| crystal | case | method | remark | segregation energy from its most stable site in bulk Cu (negative if bound) (mean per solute atom) [eV] |
|---|---|---|---|---|
| O solute at the 52.2° asymmetric (3 4̄ 0)/(2 1̄1 10) boundary, Σ75, in FCC Cu | lowest arrangement found, 4.17 solute atoms per nm² | DFT (PBEsol) | not checked against measurements; the solute changed the boundary's structure | -1.32 |